tetragonal Fe3Co3Pd2 in P4mm by SCAN+rVV10 -> calculated band gap 0.0 eV
monoclinic RhCu11 in C2/m by optPBE-vdW -> calculated band gap 0.0 eV